Simulation summary

alpha-GeTe, (11-20)-oriented surface, GeTe-terminated, with GeTe beneath
functional: r2SCAN+rVV10
tensile surface stress averaged over directions: 0.7 N/m

Au2 Cu1 Mg2 Sc2 Zn1 (space group No. 115), (001)-oriented surface, terminated by half a layer of AuZn, with ScMg beneath
functional: DFT-r2SCAN
tensile surface stress averaged over directions: 0.9 N/m

Mn1 O4 Si1 Zn1 (space group No. 63), (010)-oriented surface, terminated by half a layer of O, with Zn beneath
functional: r2SCAN+U
tensile surface stress averaged over directions: 1.7 N/m

Ni2 Sn2 Sr1 (space group No. 129), (100)-oriented surface, Ni2 Sn2 Sr1-terminated, with Ni2 Sn2 Sr1 beneath
functional: DFT-r2SCAN
tensile surface stress averaged over directions: 1.5 N/m

Ni2 Tb2 Zn1 (space group No. 71), (011)-oriented surface, Tb-terminated, with Ni beneath
functional: DFT-r2SCAN
tensile surface stress averaged over directions: 1.7 N/m

Co2 Ge2 Ho1 (space group No. 139), (103)-oriented surface, Co-terminated, with Ge beneath
functional: DFT-r2SCAN
tensile surface stress averaged over directions: 0.4 N/m

ordered NiGe0.5Si0.5 (space group No. 11), (001)-oriented surface, Ge-terminated, with Ni beneath
functional: DFT-r2SCAN
tensile surface stress averaged over directions: 1.3 N/m

Cu2 Eu3 P4 Zn2 (space group No. 164), (10-11)-oriented surface, terminated by Eu (out of EuP), with Cu, P (out of EuP) and P beneath
functional: DFT-r2SCAN
tensile surface stress averaged over directions: -0.1 N/m

Ga4 Sr3 (space group No. 71), (013)-oriented surface, Sr-terminated, with Ga beneath
functional: DFT-r2SCAN
tensile surface stress averaged over directions: 0.5 N/m

Zr2VMo3 (space group R-3m), (10-11) surface, ending in half a plane of Mo over Zr
functional: DFT-r2SCAN
tensile surface stress averaged over directions: 2.2 N/m

ordered Zr0.75Ti0.25N (space group No. 166), (01-12)-oriented surface, terminated by half a layer of N, with half a layer of Zr, half a layer of N and ZrTi beneath
functional: DFT-r2SCAN
tensile surface stress averaged over directions: 0.6 N/m

Nb3 Sc2 Si4 (space group No. 62), (010)-oriented surface, Si-terminated, with Sc beneath
functional: DFT-r2SCAN
tensile surface stress averaged over directions: 1.3 N/m

LiInNb3Cl9 (space group P-1), (100) surface, ending in Li over In
functional: DFT-r2SCAN
tensile surface stress averaged over directions: 0.1 N/m

Cs1 Hg1 (space group No. 2), (100)-oriented surface, Cs-terminated, with Cs and Hg beneath
functional: DFT-r2SCAN
tensile surface stress averaged over directions: 0.2 N/m

Se5 Y6 (space group No. 12), (131)-oriented surface, Se5 Y6-terminated, with Se5 Y6 beneath
functional: r2SCAN+rVV10
tensile surface stress averaged over directions: 1.7 N/m

orthorhombic Ca2Ge, (100)-oriented surface, Ca-terminated, with Ca and 2 Ge beneath
functional: DFT-r2SCAN
tensile surface stress averaged over directions: 1.1 N/m